Calculated properties

r²SCAN run on a-InGaZnO (In:Ga:Zn = 2:3:1), O atom (bonded to 2 In and 1 Ga; 3.16 Å from the defect) at interstitial H (charge -1; as a hydroxyl; nearest metals Zn at 2.4 Å, In at 2.5 Å, In at 2.5 Å, In at 2.6 Å and In at 2.9 Å) (remark: not checked against measurements; a learned potential made the glass; metals trap two of the electrons, and in HSE06 such forms are almost never as stable as charge +1; includes a lasting rearrangement of the glass; without the cell's charged background, about 0.2 eV higher per unit of positive charge; with the core hole its sign may differ) finished: initial-state O 1s binding-energy shift (relative to its element's mean in the defect-free film) = -0.15 eV, initial-state O 1s binding-energy shift (relative to the same atom without the defect) = -0.24 eV
r²SCAN run on a-Ga2O3, O atom (bonded to 3 Ga; 2.66 Å from the defect) at an O vacancy (charge 0; the missing O was bonded to 3 Ga; nearest metals Ga at 1.5 Å, Ga at 1.7 Å, Ga at 2.0 Å, Ga at 2.8 Å and Ga at 3.1 Å) (remark: not checked against measurements; a learned potential made the glass; with the core hole its sign may differ) finished: initial-state O 1s binding-energy shift (relative to its element's mean in the defect-free film) = 0.29 eV, initial-state O 1s binding-energy shift (relative to the same atom without the defect) = 0.24 eV
r²SCAN run on amorphous InGaZnO4, O atom (bonded to 2 In and 2 Ga; 3.67 Å from the defect) at an O vacancy holding one H (charge +1; as H on metal; the missing O was bonded to 3 In and 1 Zn; nearest metals Zn at 1.9 Å, In at 2.0 Å, In at 2.4 Å, In at 2.4 Å and Ga at 3.5 Å) (remark: not checked against measurements; a learned potential made the glass; without the cell's charged background, about 0.2 eV higher per unit of positive charge; with the core hole its sign may differ) finished: initial-state O 1s binding-energy shift (relative to its element's mean in the defect-free film) = 0.62 eV, initial-state O 1s binding-energy shift (relative to the same atom without the defect) = 0.02 eV
r²SCAN run on amorphous InZnO_x (In/Zn = 1/3), O atom (bonded to 1 In and 3 Zn; 3.33 Å from the defect) at an O vacancy holding one H (charge +1; as H on metal; the missing O was bonded to 4 Zn; nearest metals Zn at 1.7 Å, Zn at 2.0 Å, Zn at 2.4 Å, Zn at 2.6 Å and Zn at 3.4 Å) (remark: not checked against measurements; a learned potential made the glass; includes a lasting rearrangement of the glass; without the cell's charged background, about 0.2 eV higher per unit of positive charge; with the core hole its sign may differ) finished: initial-state O 1s binding-energy shift (relative to its element's mean in the defect-free film) = 0.29 eV, initial-state O 1s binding-energy shift (relative to the same atom without the defect) = 0.12 eV
r²SCAN run on a-InGaZnO (In:Ga:Zn = 2:2:1), O atom (bonded to 1 In, 1 Ga and 1 Zn; 3.72 Å from the defect) at interstitial H (charge -1; as a hydroxyl; nearest metals Zn at 2.6 Å, In at 2.7 Å, In at 2.8 Å, In at 3.0 Å and Ga at 3.2 Å) (remark: not checked against measurements; a learned potential made the glass; metals trap two of the electrons, and in HSE06 such forms are almost never as stable as charge +1; includes a lasting rearrangement of the glass; without the cell's charged background, about 0.2 eV higher per unit of positive charge; with the core hole its sign may differ) finished: initial-state O 1s binding-energy shift (relative to its element's mean in the defect-free film) = 0.20 eV, initial-state O 1s binding-energy shift (relative to the same atom without the defect) = -0.12 eV
r²SCAN run on a-InGaZnO (In:Ga:Zn = 1:3:2), O atom (bonded to 1 In, 1 Ga and 1 Zn; 3.73 Å from the defect) at interstitial H (charge -1; as a hydroxyl; nearest metals Zn at 2.6 Å, In at 2.6 Å, In at 2.7 Å, Ga at 3.0 Å and Ga at 3.1 Å) (remark: not checked against measurements; a learned potential made the glass; metals trap two of the electrons, and in HSE06 such forms are almost never as stable as charge +1; without the cell's charged background, about 0.2 eV higher per unit of positive charge; with the core hole its sign may differ) finished: initial-state O 1s binding-energy shift (relative to its element's mean in the defect-free film) = 0.00 eV, initial-state O 1s binding-energy shift (relative to the same atom without the defect) = -0.14 eV
r²SCAN run on amorphous In-Ga-Zn oxide (In:Ga:Zn = 2:1:1), O atom (bonded to 1 In, 1 Ga and 1 Zn; 3.92 Å from the defect) at interstitial H (charge +1; as a hydroxyl; nearest metals Zn at 2.5 Å, In at 2.5 Å, In at 2.6 Å, Ga at 2.7 Å and In at 3.1 Å) (remark: not checked against measurements; a learned potential made the glass; without the cell's charged background, about 0.2 eV higher per unit of positive charge; with the core hole its sign may differ) finished: initial-state O 1s binding-energy shift (relative to its element's mean in the defect-free film) = -0.34 eV, initial-state O 1s binding-energy shift (relative to the same atom without the defect) = 0.10 eV
r²SCAN run on amorphous In-Ga-Zn oxide (In:Ga:Zn = 4:2:3), O atom (bonded to 3 In; 3.92 Å from the defect) at an O vacancy holding one H (charge +1; as H on metal; the missing O was bonded to 3 In; nearest metals In at 2.0 Å, In at 2.2 Å, In at 2.2 Å, Ga at 3.0 Å and Zn at 3.1 Å) (remark: not checked against measurements; a learned potential made the glass; without the cell's charged background, about 0.2 eV higher per unit of positive charge; with the core hole its sign may differ) finished: initial-state O 1s binding-energy shift (relative to its element's mean in the defect-free film) = -0.20 eV, initial-state O 1s binding-energy shift (relative to the same atom without the defect) = 0.05 eV
r²SCAN run on amorphous In-Ga oxide (In:Ga = 3:1), O atom (of a hydroxyl; neighbours In at 2.21 Å (which has 6 O), In at 2.25 Å (6 O), In at 2.41 Å (7 O); H at 0.973 Å; 0.97 Å from the defect) at interstitial H (charge +1; as a hydroxyl; nearest metals In at 2.7 Å, In at 2.8 Å, In at 2.8 Å, Ga at 3.0 Å and In at 3.2 Å) (remark: not checked against measurements; a learned potential made the glass; includes a lasting rearrangement of the glass; without the cell's charged background, about 0.2 eV higher per unit of positive charge; with the core hole its sign may differ) finished: initial-state O 1s binding-energy shift (relative to its element's mean in the defect-free film) = 0.77 eV, initial-state O 1s binding-energy shift (relative to the same atom without the defect) = 0.81 eV
r²SCAN run on amorphous In-Zn oxide (In:Zn = 1:5), O atom (bonded to 1 In and 2 Zn; to 1 In and 3 Zn without the defect; 1.52 Å from the defect) at interstitial H (charge -1; as a hydroxyl; nearest metals Zn at 2.4 Å, Zn at 2.5 Å, Zn at 2.5 Å, Zn at 2.6 Å and Zn at 2.7 Å) (remark: not checked against measurements; a learned potential made the glass; metals trap two of the electrons, and in HSE06 such forms are almost never as stable as charge +1; includes a lasting rearrangement of the glass; without the cell's charged background, about 0.2 eV higher per unit of positive charge; with the core hole its sign may differ) finished: initial-state O 1s binding-energy shift (relative to its element's mean in the defect-free film) = -0.51 eV, initial-state O 1s binding-energy shift (relative to the same atom without the defect) = 0.01 eV
r²SCAN run on amorphous In-Ga oxide (In:Ga = 1:1), O atom (bonded to 3 In; 3.66 Å from the defect) at an O vacancy (charge +2; the missing O was bonded to 2 In and 1 Ga; nearest metals In at 2.1 Å, In at 2.4 Å, Ga at 2.6 Å, Ga at 3.6 Å and In at 3.7 Å) (remark: not checked against measurements; a learned potential made the glass; includes a lasting rearrangement of the glass; without the cell's charged background, about 0.2 eV higher per unit of positive charge; with the core hole its sign may differ) finished: initial-state O 1s binding-energy shift (relative to its element's mean in the defect-free film) = -0.18 eV, initial-state O 1s binding-energy shift (relative to the same atom without the defect) = -0.21 eV
r²SCAN run on amorphous Ga-Zn oxide (Ga:Zn = 1:1), O atom (bonded to 2 Ga and 1 Zn; 2.88 Å from the defect) at an O vacancy holding one H (charge -1; as H on metal; the missing O was bonded to 2 Ga and 2 Zn; nearest metals Ga at 1.5 Å, Ga at 1.6 Å, Zn at 1.9 Å, Zn at 2.4 Å and Zn at 2.9 Å) (remark: not checked against measurements; a learned potential made the glass; metals trap two of the electrons, and in HSE06 such forms are almost never as stable as charge +1; without the cell's charged background, about 0.2 eV higher per unit of positive charge; with the core hole its sign may differ) finished: initial-state O 1s binding-energy shift (relative to its element's mean in the defect-free film) = -0.20 eV, initial-state O 1s binding-energy shift (relative to the same atom without the defect) = -0.20 eV
r²SCAN run on a-InGaZnO (In:Ga:Zn = 2:1:2), O atom (bonded to 1 Ga and 2 Zn; 3.86 Å from the defect) at an O vacancy (charge +2; the missing O was bonded to 3 In and 1 Zn; nearest metals In at 2.1 Å, Zn at 2.1 Å, In at 2.3 Å, In at 2.7 Å and In at 3.3 Å) (remark: not checked against measurements; a learned potential made the glass; without the cell's charged background, about 0.2 eV higher per unit of positive charge; with the core hole its sign may differ) finished: initial-state O 1s binding-energy shift (relative to its element's mean in the defect-free film) = -0.63 eV, initial-state O 1s binding-energy shift (relative to the same atom without the defect) = -0.32 eV
r²SCAN run on amorphous InZnO_x (In/Zn = 1/2), O atom (neighbours Zn at 2.01 Å (which has 4 O), Zn at 2.03 Å (5 O), In at 2.05 Å (4 O), In at 2.25 Å (4 O); 2.44 Å from the defect) at an O vacancy (charge 0; the missing O was bonded to 4 In; nearest metals In at 1.7 Å, In at 1.8 Å, In at 2.5 Å, Zn at 2.9 Å and In at 2.9 Å) (remark: not checked against measurements; a learned potential made the glass; includes a lasting rearrangement of the glass; with the core hole its sign may differ) finished: initial-state O 1s binding-energy shift (relative to its element's mean in the defect-free film) = 0.30 eV, initial-state O 1s binding-energy shift (relative to the same atom without the defect) = 0.56 eV
r²SCAN run on amorphous InGaO_x (In/Ga = 2/1), O atom (bonded to 3 In and 1 Ga; 3.92 Å from the defect) at interstitial H (charge -1; as a hydroxyl; nearest metals In at 2.4 Å, In at 2.6 Å, In at 2.7 Å, In at 2.8 Å and Ga at 3.1 Å) (remark: not checked against measurements; a learned potential made the glass; metals trap two of the electrons, and in HSE06 such forms are almost never as stable as charge +1; without the cell's charged background, about 0.2 eV higher per unit of positive charge; with the core hole its sign may differ) finished: initial-state O 1s binding-energy shift (relative to its element's mean in the defect-free film) = 0.04 eV, initial-state O 1s binding-energy shift (relative to the same atom without the defect) = -0.04 eV
r²SCAN run on amorphous In-Zn oxide (In:Zn = 5:1), O atom (bonded to 4 In; 2.79 Å from the defect) at interstitial H (charge +1; as a hydroxyl; nearest metals In at 2.5 Å, In at 2.6 Å, In at 2.7 Å, In at 2.9 Å and In at 3.0 Å) (remark: not checked against measurements; a learned potential made the glass; without the cell's charged background, about 0.2 eV higher per unit of positive charge; with the core hole its sign may differ) finished: initial-state O 1s binding-energy shift (relative to its element's mean in the defect-free film) = 0.07 eV, initial-state O 1s binding-energy shift (relative to the same atom without the defect) = 0.01 eV
r²SCAN run on a-InGaZnO (In:Ga:Zn = 3:1:2), O atom (bonded to 1 In, 1 Ga and 1 Zn; 3.92 Å from the defect) at an O vacancy holding one H (charge +1; as H on metal; the missing O was bonded to 3 In and 1 Zn; nearest metals Zn at 2.0 Å, In at 2.2 Å, In at 2.5 Å, In at 2.5 Å and In at 3.6 Å) (remark: not checked against measurements; a learned potential made the glass; without the cell's charged background, about 0.2 eV higher per unit of positive charge; with the core hole its sign may differ) finished: initial-state O 1s binding-energy shift (relative to its element's mean in the defect-free film) = -0.15 eV, initial-state O 1s binding-energy shift (relative to the same atom without the defect) = 0.02 eV
r²SCAN run on amorphous GaZnO_x (Ga/Zn = 2/1), O atom (of a hydroxyl; neighbours Ga at 1.90 Å (which has 4 O), Zn at 1.99 Å (4 O), Zn at 2.19 Å (4 O); H at 1.005 Å; 1.01 Å from the defect) at interstitial H (charge -1; as a hydroxyl; nearest metals Ga at 2.4 Å, Zn at 2.4 Å, Ga at 2.7 Å, Ga at 2.9 Å and Ga at 2.9 Å) (remark: not checked against measurements; a learned potential made the glass; metals trap two of the electrons, and in HSE06 such forms are almost never as stable as charge +1; includes a lasting rearrangement of the glass; without the cell's charged background, about 0.2 eV higher per unit of positive charge; with the core hole its sign may differ) finished: initial-state O 1s binding-energy shift (relative to its element's mean in the defect-free film) = 1.10 eV, initial-state O 1s binding-energy shift (relative to the same atom without the defect) = 1.92 eV
r²SCAN run on amorphous Ga-Zn oxide (Ga:Zn = 5:1), O atom (bonded to 3 Ga; 2.83 Å from the defect) at an O vacancy holding one H (charge +1; as H on metal; the missing O was bonded to 3 Ga; nearest metals Ga at 1.7 Å, Ga at 1.8 Å, Ga at 2.2 Å, Ga at 3.5 Å and Ga at 3.5 Å) (remark: not checked against measurements; a learned potential made the glass; without the cell's charged background, about 0.2 eV higher per unit of positive charge; with the core hole its sign may differ) finished: initial-state O 1s binding-energy shift (relative to its element's mean in the defect-free film) = 0.87 eV, initial-state O 1s binding-energy shift (relative to the same atom without the defect) = 0.45 eV
r²SCAN run on amorphous GaZnO_x (Ga/Zn = 1/5), O atom (neighbours Zn at 1.93 Å (which has 4 O), Zn at 1.97 Å (4 O), Zn at 2.02 Å (4 O), Zn at 2.05 Å (4 O)), pristine, quenched model 2 (remark: not checked against measurements; a learned potential made the glass) finished: initial-state O 1s binding-energy shift (relative to its element's mean in the defect-free film) = 0.58 eV
r²SCAN run on a-In2O3, O atom (bonded to 4 In; 3.98 Å from the defect) (the lower in shift of 2 such) at an O vacancy holding one H (charge +1; as H on metal; the missing O was bonded to 3 In; nearest metals In at 2.3 Å, In at 2.7 Å, In at 2.8 Å, In at 2.8 Å and In at 3.6 Å) (remark: not checked against measurements; a learned potential made the glass; without the cell's charged background, about 0.2 eV higher per unit of positive charge; with the core hole its sign may differ) finished: initial-state O 1s binding-energy shift (relative to its element's mean in the defect-free film) = 0.45 eV, initial-state O 1s binding-energy shift (relative to the same atom without the defect) = 0.10 eV
r²SCAN run on a-InGaZnO (In:Ga:Zn = 3:1:1), O atom (bonded to 3 In and 1 Zn; 3.16 Å from the defect) at an O vacancy (charge +2; the missing O was bonded to 2 In and 1 Zn; nearest metals In at 2.6 Å, In at 2.6 Å, Zn at 2.9 Å, Ga at 3.1 Å and In at 3.5 Å) (remark: not checked against measurements; a learned potential made the glass; includes a lasting rearrangement of the glass; without the cell's charged background, about 0.2 eV higher per unit of positive charge; with the core hole its sign may differ) finished: initial-state O 1s binding-energy shift (relative to its element's mean in the defect-free film) = 0.34 eV, initial-state O 1s binding-energy shift (relative to the same atom without the defect) = -0.03 eV
r²SCAN run on a-InGaZnO (In:Ga:Zn = 10:1:1), O atom (bonded to 3 In and 1 Ga; 3.26 Å from the defect) at interstitial H (charge +1; as a hydroxyl; nearest metals In at 2.7 Å, In at 2.7 Å, In at 2.8 Å, In at 2.8 Å and In at 2.9 Å) (remark: not checked against measurements; a learned potential made the glass; without the cell's charged background, about 0.2 eV higher per unit of positive charge; with the core hole its sign may differ) finished: initial-state O 1s binding-energy shift (relative to its element's mean in the defect-free film) = -0.18 eV, initial-state O 1s binding-energy shift (relative to the same atom without the defect) = 0.04 eV
r²SCAN run on a-InGaZnO (In:Ga:Zn = 5:1:6), O atom (bonded to 2 In and 1 Zn; 3.66 Å from the defect) at an O vacancy (charge +2; the missing O was bonded to 1 In, 1 Ga and 2 Zn; nearest metals Zn at 2.0 Å, Ga at 2.1 Å, In at 2.3 Å, Zn at 2.8 Å and Zn at 3.0 Å) (remark: not checked against measurements; a learned potential made the glass; without the cell's charged background, about 0.2 eV higher per unit of positive charge; with the core hole its sign may differ) finished: initial-state O 1s binding-energy shift (relative to its element's mean in the defect-free film) = 0.10 eV, initial-state O 1s binding-energy shift (relative to the same atom without the defect) = 0.19 eV
r²SCAN run on amorphous InZnO_x (In/Zn = 2/1), O atom (bonded to 2 In and 2 Zn; 2.78 Å from the defect) at interstitial H (charge -1; as a hydroxyl; nearest metals Zn at 2.2 Å, In at 2.6 Å, Zn at 2.9 Å, In at 3.1 Å and In at 3.1 Å) (remark: not checked against measurements; a learned potential made the glass; the structure isn't a minimum in HSE06; it may ionize in a larger cell; metals trap two of the electrons, and in HSE06 such forms are almost never as stable as charge +1; includes a lasting rearrangement of the glass; without the cell's charged background, about 0.2 eV higher per unit of positive charge; with the core hole its sign may differ) finished: initial-state O 1s binding-energy shift (relative to its element's mean in the defect-free film) = -0.01 eV, initial-state O 1s binding-energy shift (relative to the same atom without the defect) = 0.04 eV
r²SCAN run on a-InGaZnO (In:Ga:Zn = 1:4:1), O atom (bonded to 3 Ga; 2.96 Å from the defect) at an O vacancy (charge 0; the missing O was bonded to 1 In and 2 Ga; nearest metals Ga at 1.3 Å, Ga at 1.6 Å, In at 2.2 Å, In at 3.4 Å and Ga at 3.4 Å) (remark: not checked against measurements; a learned potential made the glass; with the core hole its sign may differ) finished: initial-state O 1s binding-energy shift (relative to its element's mean in the defect-free film) = 0.14 eV, initial-state O 1s binding-energy shift (relative to the same atom without the defect) = 0.03 eV